r2SCAN gives ScZr4 (space group Imma) a shear modulus of 45.3 GPa, a Young's modulus of 116 GPa, a Poisson ratio of 0.27, a density of 5.82 g/cm³, a hydrostatic bulk modulus of 85.4 GPa and a universal anisotropy index of 0.61.